At the r2SCAN meta-GGA level, Ca3Co2Ge7 (Cmmm) shows an absorption of a small sphere in water (400 to 700 nm) of 15 μm²/μm³ and an absorption of a small sphere in water (700 to 1350 nm) of 6.3 μm²/μm³.

According to r2SCAN meta-GGA, Pd3Au12Zn (P4/mmm, No. 123) has an absorption of a small sphere in water (400 to 700 nm) of 24 μm²/μm³ and an absorption of a small sphere in water (700 to 1350 nm) of 4.0 μm²/μm³.

According to r2SCAN meta-GGA, La3Ag2Al4 (C2/m, No. 12) has an absorption of a small sphere in water (400 to 700 nm) of 17 μm²/μm³ and an absorption of a small sphere in water (700 to 1350 nm) of 4.6 μm²/μm³.

At the r2SCAN meta-GGA level, Ti3C2Sb (P6_3/mmc, No. 194) shows an absorption of a small sphere in water (400 to 700 nm) of 16 μm²/μm³ and an absorption of a small sphere in water (700 to 1350 nm) of 5.4 μm²/μm³.

According to r²SCAN+rVV10, Ba2Sb (I4/mmm) has an absorption of a small sphere in water (400 to 700 nm) of 12 μm²/μm³ and an absorption of a small sphere in water (700 to 1350 nm) of 5.2 μm²/μm³.

According to r²SCAN+rVV10, AgBiAuSe3 (P2_1/m, No. 11) has an absorption of a small sphere in water (400 to 700 nm) of 8.4 μm²/μm³ and an absorption of a small sphere in water (700 to 1350 nm) of 7.3 μm²/μm³.

At the r2SCAN meta-GGA level, Ni4B3 (Pnma) shows an absorption of a small sphere in water (400 to 700 nm) of 16 μm²/μm³ and an absorption of a small sphere in water (700 to 1350 nm) of 3.9 μm²/μm³.

According to r2SCAN meta-GGA, Y4Pd3Pt (Pmm2, No. 25) has an absorption of a small sphere in water (400 to 700 nm) of 21 μm²/μm³ and an absorption of a small sphere in water (700 to 1350 nm) of 7.2 μm²/μm³.

According to r²SCAN+rVV10, Ba2Cu2SbAs (P-6m2) has an absorption of a small sphere in water (400 to 700 nm) of 14 μm²/μm³ and an absorption of a small sphere in water (700 to 1350 nm) of 1.4 μm²/μm³.

At the r2SCAN meta-GGA level, Ag4In2Ga (P3m1, No. 156) shows an absorption of a small sphere in water (400 to 700 nm) of 10 μm²/μm³ and an absorption of a small sphere in water (700 to 1350 nm) of 2.1 μm²/μm³.

At the r²SCAN+rVV10 level, BaSr2LaSe4 (P2/m, No. 10) shows an absorption of a small sphere in water (400 to 700 nm) of 1.7 μm²/μm³ and an absorption of a small sphere in water (700 to 1350 nm) of 19 μm²/μm³.

At the r2SCAN meta-GGA level, HfTaNb2 (P4/mmm, No. 123) shows an absorption of a small sphere in water (400 to 700 nm) of 18 μm²/μm³ and an absorption of a small sphere in water (700 to 1350 nm) of 3.3 μm²/μm³.

According to r2SCAN meta-GGA, Ni9Sn2Sb (P4/mmm, No. 123) has an absorption of a small sphere in water (400 to 700 nm) of 21 μm²/μm³ and an absorption of a small sphere in water (700 to 1350 nm) of 2.9 μm²/μm³.

At the r2SCAN meta-GGA level, Ti4IrAg (P4/mmm, No. 123) shows an absorption of a small sphere in water (400 to 700 nm) of 13 μm²/μm³ and an absorption of a small sphere in water (700 to 1350 nm) of 3.4 μm²/μm³.

According to r2SCAN meta-GGA, Er2ReC2 (Pnma) has an absorption of a small sphere in water (400 to 700 nm) of 15 μm²/μm³ and an absorption of a small sphere in water (700 to 1350 nm) of 6.6 μm²/μm³.

According to r2SCAN meta-GGA, Sc3PtGa3Ge2 (P-62m) has an absorption of a small sphere in water (400 to 700 nm) of 9.8 μm²/μm³ and an absorption of a small sphere in water (700 to 1350 nm) of 4.2 μm²/μm³.

According to r2SCAN meta-GGA, Ta4CoRh (P4/mcc, No. 124) has an absorption of a small sphere in water (400 to 700 nm) of 11 μm²/μm³ and an absorption of a small sphere in water (700 to 1350 nm) of 3.3 μm²/μm³.

At the r2SCAN meta-GGA level, MgRhSi (Pnma, No. 62) shows an absorption of a small sphere in water (400 to 700 nm) of 19 μm²/μm³ and an absorption of a small sphere in water (700 to 1350 nm) of 5.8 μm²/μm³.

According to r2SCAN meta-GGA, HfSb2 (P4/nmm, No. 129) has an absorption of a small sphere in water (400 to 700 nm) of 10 μm²/μm³ and an absorption of a small sphere in water (700 to 1350 nm) of 3.9 μm²/μm³.

According to r2SCAN meta-GGA, SmPtSn (P-62m) has an absorption of a small sphere in water (400 to 700 nm) of 12 μm²/μm³ and an absorption of a small sphere in water (700 to 1350 nm) of 3.1 μm²/μm³.

At the r2SCAN meta-GGA level, Ta2WB2 (P4/mbm, No. 127) shows an absorption of a small sphere in water (400 to 700 nm) of 11 μm²/μm³ and an absorption of a small sphere in water (700 to 1350 nm) of 4.0 μm²/μm³.

According to r2SCAN meta-GGA, Y4InSnC2 (P-6m2, No. 187) has an absorption of a small sphere in water (400 to 700 nm) of 25 μm²/μm³ and an absorption of a small sphere in water (700 to 1350 nm) of 5.7 μm²/μm³.

At the r2SCAN meta-GGA level, Sr3Pd4Sn4 (Immm, No. 71) shows an absorption of a small sphere in water (400 to 700 nm) of 32 μm²/μm³ and an absorption of a small sphere in water (700 to 1350 nm) of 8.7 μm²/μm³.

At the r2SCAN meta-GGA level, KIr4O8 (I4/m) shows an absorption of a small sphere in water (400 to 700 nm) of 11 μm²/μm³ and an absorption of a small sphere in water (700 to 1350 nm) of 6.7 μm²/μm³.

At the r2SCAN meta-GGA level, Y3PdGa3 (C2/m, No. 12) shows an absorption of a small sphere in water (400 to 700 nm) of 23 μm²/μm³ and an absorption of a small sphere in water (700 to 1350 nm) of 6.4 μm²/μm³.

At the r2SCAN meta-GGA level, Zr2Pd9Sn (P4/mmm, No. 123) shows an absorption of a small sphere in water (400 to 700 nm) of 9.7 μm²/μm³ and an absorption of a small sphere in water (700 to 1350 nm) of 2.6 μm²/μm³.

At the r2SCAN meta-GGA level, AgAu2In2 (P4/mbm) shows an absorption of a small sphere in water (400 to 700 nm) of 8.8 μm²/μm³ and an absorption of a small sphere in water (700 to 1350 nm) of 1.7 μm²/μm³.

At the r2SCAN meta-GGA level, LaGaSn (P3m1, No. 156) shows an absorption of a small sphere in water (400 to 700 nm) of 11 μm²/μm³ and an absorption of a small sphere in water (700 to 1350 nm) of 4.8 μm²/μm³.

At the r2SCAN meta-GGA level, Y2ZnGa5 (I4mm, No. 107) shows an absorption of a small sphere in water (400 to 700 nm) of 9.8 μm²/μm³ and an absorption of a small sphere in water (700 to 1350 nm) of 2.9 μm²/μm³.

According to r2SCAN meta-GGA, La2Pt2Al (C2/c, No. 15) has an absorption of a small sphere in water (400 to 700 nm) of 21 μm²/μm³ and an absorption of a small sphere in water (700 to 1350 nm) of 4.6 μm²/μm³.

According to r2SCAN meta-GGA, MnRh3Ga4 (P4/mmm, No. 123) has an absorption of a small sphere in water (400 to 700 nm) of 16 μm²/μm³ and an absorption of a small sphere in water (700 to 1350 nm) of 5.5 μm²/μm³.

At the r2SCAN meta-GGA level, LaNiRuAs2 (P4/nmm) shows an absorption of a small sphere in water (400 to 700 nm) of 14 μm²/μm³ and an absorption of a small sphere in water (700 to 1350 nm) of 6.1 μm²/μm³.